DFT results

Calculations on an In atom (bonded to 6 O; 2.55 Å from the defect) at interstitial H (charge -1; as a hydroxyl; nearest metals In at 2.5 Å, In at 2.5 Å, In at 2.8 Å, Zn at 2.8 Å and In at 3.0 Å) in amorphous InGaZnO$_{4}$ quenched at 270 K/ps with r2SCAN (remark: such values missed their lab check, which had only other elements; a learned potential made the glass; metals trap two of the electrons, and in HSE06 such forms are almost never as stable as charge +1) yield a quadrupole coupling C_Q of ¹¹⁵In of -183 MHz and a field-gradient asymmetry η of 0.15.
With LAK on r²SCAN geometries, we obtain for an In atom (bonded to 6 O; 3.57 Å from the defect) at an O vacancy holding one H (charge -1; as H on metal; the missing O was bonded to 1 In and 3 Zn; nearest metals Zn at 1.6 Å, Zn at 1.8 Å, In at 2.0 Å, Zn at 2.2 Å and Zn at 3.1 Å) in amorphous indium gallium zinc oxide with an atomic ratio of In:Ga:Zn = 5:1:6 (remark: such values missed their lab check, which had only other elements; a learned potential made the glass; it may ionize in a larger cell; metals trap two of the electrons, and in HSE06 such forms are almost never as stable as charge +1) a quadrupole coupling C_Q of ¹¹⁵In of 144 MHz.
Calculations on an In atom (bonded to 5 O at 2.08 to 2.23 Å) in amorphous indium gallium zinc oxide with an atomic ratio of In:Ga:Zn = 1:1:4 (pristine, quenched model 1) with r2SCAN (remark: such values missed their lab check, which had only other elements; a learned potential made the glass) yield a quadrupole coupling C_Q of ¹¹⁵In of 163 MHz and a field-gradient asymmetry η of 0.87.
With LAK on r²SCAN geometries, we obtain for an In atom (bonded to 5 O; 2.74 Å from the defect) at an O vacancy holding one H (charge +1; as H on metal; the missing O was bonded to 3 In; nearest metals In at 1.6 Å, In at 2.2 Å, In at 2.4 Å, In at 3.1 Å and In at 3.8 Å) in amorphous In2O3 (remark: such values missed their lab check, which had only other elements; a learned potential made the glass; includes a lasting rearrangement of the glass) a quadrupole coupling C_Q of ¹¹⁵In of -140 MHz.
Calculations on an In atom (bonded to 5 O; 3.67 Å from the defect) at an O vacancy holding two H (charge 0; as two H on metals; the missing O was bonded to 3 In and 1 Ga; nearest metals Ga at 1.8 Å, In at 2.3 Å, In at 2.7 Å, In at 2.7 Å and In at 3.4 Å) in amorphous indium gallium zinc oxide with an atomic ratio of In:Ga:Zn = 3:1:1 with HSE06 on r²SCAN geometries (remark: such values missed their lab check, which had only other elements; a learned potential made the glass) yield a quadrupole coupling C_Q of ¹¹⁵In of -321 MHz.
Calculations on an In atom (with a share of the trapped electrons; neighbours O at 2.13, 2.16, 2.22 and 2.26 Å; nearest metal In at 2.80 Å; 2.09 Å from the defect) at an O vacancy holding one H (charge -1; as H on metal; the missing O was bonded to 2 In and 2 Ga; nearest metals Ga at 2.0 Å, In at 2.1 Å, In at 2.2 Å, Ga at 2.2 Å and In at 3.5 Å) in amorphous In-Ga-Zn oxide (In:Ga:Zn = 3:2:1) with HSE06 on r²SCAN geometries (remark: such values missed their lab check, which had only other elements; a learned potential made the glass; metals trap two of the electrons, and in HSE06 such forms are almost never as stable as charge +1) yield a quadrupole coupling C_Q of ¹¹⁵In of -311 MHz and a field-gradient asymmetry η of 0.60.
With HSE06 on r²SCAN geometries, we obtain for an In atom (with a share of the trapped electrons; neighbours O at 2.05, 2.18, 2.19 and 2.30 Å; nearest metal In at 2.83 Å; 2.03 Å from the defect) at an O vacancy (charge 0; the missing O was bonded to 3 In; nearest metals In at 1.6 Å, In at 2.0 Å, In at 2.3 Å, In at 3.6 Å and In at 3.6 Å) in amorphous In-Zn oxide (In:Zn = 2:1) (remark: such values missed their lab check, which had only other elements; a learned potential made the glass; it may ionize in a larger cell) a quadrupole coupling C_Q of ¹¹⁵In of -182 MHz and a field-gradient asymmetry η of 0.76.
With HSE06 on r²SCAN geometries, we obtain for an In atom (with a share of the trapped electrons; neighbours O at 2.05, 2.15 and 2.28 Å; nearest metal In at 2.88 Å; 1.3 Å from the defect) at an O vacancy (charge 0; the missing O was bonded to 3 In; nearest metals In at 1.3 Å, In at 1.9 Å, In at 2.5 Å, In at 3.6 Å and In at 3.6 Å) in amorphous indium gallium zinc oxide with an atomic ratio of In:Ga:Zn = 10:1:1 (remark: such values missed their lab check, which had only other elements; a learned potential made the glass; includes a lasting rearrangement of the glass) a quadrupole coupling C_Q of ¹¹⁵In of 323 MHz and a field-gradient asymmetry η of 0.36.
With LAK on r²SCAN geometries, we obtain for an In atom (bonded to 5 O; 3.68 Å from the defect) at interstitial H (charge -1; as H on metal; nearest metals Zn at 1.7 Å, In at 2.1 Å, Ga at 2.2 Å, In at 3.2 Å and In at 3.7 Å) in amorphous indium gallium zinc oxide with an atomic ratio of In:Ga:Zn = 4:1:1 (remark: such values missed their lab check, which had only other elements; a learned potential made the glass; usually not the lowest form at this charge; includes a lasting rearrangement of the glass) a quadrupole coupling C_Q of ¹¹⁵In of -143 MHz.
With LAK on r²SCAN geometries, we obtain for an In atom (bonded to 6 O at 2.07 to 2.30 Å) in a-In-Ga-O (cation ratio In:Ga = 1:1) (pristine, quenched model 2) (remark: such values missed their lab check, which had only other elements; a learned potential made the glass) a quadrupole coupling C_Q of ¹¹⁵In of -266 MHz.
With HSE06 on r²SCAN geometries, we obtain for an In atom (bonded to 6 O; 3.00 Å from the defect) at interstitial H (charge -1; as a hydroxyl; nearest metals In at 2.4 Å, Zn at 2.5 Å, Zn at 2.6 Å, Zn at 2.8 Å and Zn at 2.9 Å) in a-In-Zn-O (cation ratio In:Zn = 1:3) (remark: such values missed their lab check, which had only other elements; a learned potential made the glass; it may ionize in a larger cell; metals trap two of the electrons, and in HSE06 such forms are almost never as stable as charge +1; includes a lasting rearrangement of the glass) a quadrupole coupling C_Q of ¹¹⁵In of 180 MHz.
With HSE06 on r²SCAN geometries, we obtain for an In atom (bonded to 5 O; 2.66 Å from the defect) at an O vacancy (charge +2; the missing O was bonded to 4 In; nearest metals In at 2.1 Å, In at 2.5 Å, In at 2.6 Å, In at 2.7 Å and Zn at 3.6 Å) in amorphous In-Ga-Zn oxide (In:Ga:Zn = 2:1:1) (remark: such values missed their lab check, which had only other elements; a learned potential made the glass) a quadrupole coupling C_Q of ¹¹⁵In of 350 MHz.
Calculations on an In atom (bonded to 6 O; 3.99 Å from the defect) at an O vacancy holding one H (charge +1; as H on metal; the missing O was bonded to 3 In and 1 Zn; nearest metals In at 2.0 Å, Zn at 2.5 Å, In at 2.6 Å, In at 2.8 Å and In at 3.0 Å) in a-In-Zn-O (cation ratio In:Zn = 5:1) with r2SCAN (remark: such values missed their lab check, which had only other elements; a learned potential made the glass) yield a quadrupole coupling C_Q of ¹¹⁵In of -193 MHz and a field-gradient asymmetry η of 0.22.
With HSE06 on r²SCAN geometries, we obtain for an In atom (neighbours O at 2.04, 2.06, 2.13, 2.15 and 2.27 Å; nearest metal In at 3.17 Å; 2.32 Å from the defect) at interstitial H (charge +1; as a hydroxyl; nearest metals In at 2.3 Å, In at 2.5 Å, In at 2.6 Å, Ga at 2.6 Å and In at 3.2 Å) in amorphous indium gallium zinc oxide with an atomic ratio of In:Ga:Zn = 5:1:3 (remark: such values missed their lab check, which had only other elements; a learned potential made the glass; the sign means little, as η is near 1) a quadrupole coupling C_Q of ¹¹⁵In of 256 MHz and a field-gradient asymmetry η of 0.94.
With r²SCAN with semicore states, we obtain for an In atom (bonded to 6 O at 2.13 to 2.35 Å) in amorphous In-Zn oxide (In:Zn = 1:5) (defect-free, quenched sample 2) (remark: such values missed their lab check, which had only other elements; a learned potential made the glass) a quadrupole coupling C_Q of ¹¹⁵In of -200 MHz.
With r2SCAN, we obtain for an In atom (bonded to 6 O; 3.58 Å from the defect) at an O vacancy (charge 0; the missing O was bonded to 3 In; nearest metals In at 1.8 Å, In at 1.9 Å, In at 2.7 Å, Zn at 3.0 Å and Zn at 3.3 Å) in a-In-Zn-O (cation ratio In:Zn = 1:1) (remark: such values missed their lab check, which had only other elements; a learned potential made the glass) a quadrupole coupling C_Q of ¹¹⁵In of -176 MHz and a field-gradient asymmetry η of 0.61.
With LAK on r²SCAN geometries, we obtain for an In atom (bonded to 6 O; to 5 O without the defect; 2.59 Å from the defect) at interstitial H (charge -1; as a hydroxyl; nearest metals Ga at 2.5 Å, In at 2.6 Å, In at 2.9 Å, Ga at 3.0 Å and In at 3.1 Å) in a-In-Ga-O (cation ratio In:Ga = 3:1) (remark: such values missed their lab check, which had only other elements; a learned potential made the glass; metals trap two of the electrons, and in HSE06 such forms are almost never as stable as charge +1; the sign means little, as η is near 1) a quadrupole coupling C_Q of ¹¹⁵In of 113 MHz.
With HSE06 on r²SCAN geometries, we obtain for an In atom (bonded to 5 O; 3.56 Å from the defect) at an O vacancy holding two H (charge +2; as one H on metal and a hydroxyl; the missing O was bonded to 1 In and 3 Zn; nearest metals Zn at 1.7 Å, Zn at 2.2 Å, Zn at 2.2 Å, In at 2.5 Å and Zn at 3.0 Å) in amorphous indium gallium zinc oxide with an atomic ratio of In:Ga:Zn = 2:1:3 (remark: such values missed their lab check, which had only other elements; a learned potential made the glass) a quadrupole coupling C_Q of ¹¹⁵In of 191 MHz.
With r2SCAN, we obtain for an In atom (bonded to 6 O; 2.59 Å from the defect) at an O vacancy holding one H (charge +1; as H on metal; the missing O was bonded to 3 In and 1 Zn; nearest metals Zn at 1.8 Å, In at 2.1 Å, In at 2.5 Å, In at 2.6 Å and Zn at 3.6 Å) in amorphous indium gallium zinc oxide with an atomic ratio of In:Ga:Zn = 3:1:2 (remark: such values missed their lab check, which had only other elements; a learned potential made the glass) a quadrupole coupling C_Q of ¹¹⁵In of -209 MHz and a field-gradient asymmetry η of 0.56.
With r2SCAN, we obtain for an In atom (bonded to 5 O; 3.65 Å from the defect) at an O vacancy (charge 0; the missing O was bonded to 2 In, 1 Ga and 1 Zn; nearest metals In at 1.7 Å, Zn at 1.9 Å, In at 2.5 Å, Ga at 2.6 Å and Zn at 3.5 Å) in amorphous indium gallium zinc oxide with an atomic ratio of In:Ga:Zn = 4:2:3 (remark: such values missed their lab check, which had only other elements; a learned potential made the glass; it may ionize in a larger cell) a quadrupole coupling C_Q of ¹¹⁵In of -211 MHz and a field-gradient asymmetry η of 0.63.
Calculations on an In atom (bonded to 6 O at 2.11 to 2.30 Å) in amorphous indium gallium zinc oxide with an atomic ratio of In:Ga:Zn = 1:2:1 (pristine, quenched model 1) with HSE06 on r²SCAN geometries (remark: such values missed their lab check, which had only other elements; a learned potential made the glass) yield a quadrupole coupling C_Q of ¹¹⁵In of -96 MHz.
Calculations on an In atom (with a share of the trapped electrons; neighbours O at 2.10, 2.17, 2.18, 2.23 and 2.38 Å; nearest metal Ga at 3.06 Å; 2.55 Å from the defect) at interstitial H (charge -1; as a hydroxyl; nearest metals Ga at 2.5 Å, In at 2.6 Å, Ga at 2.7 Å, In at 2.7 Å and In at 3.5 Å) in a-In-Ga-O (cation ratio In:Ga = 1:2) with LAK on r²SCAN geometries (remark: such values missed their lab check, which had only other elements; a learned potential made the glass; metals trap two of the electrons, and in HSE06 such forms are almost never as stable as charge +1; includes a lasting rearrangement of the glass) yield a quadrupole coupling C_Q of ¹¹⁵In of -139 MHz and a field-gradient asymmetry η of 0.86.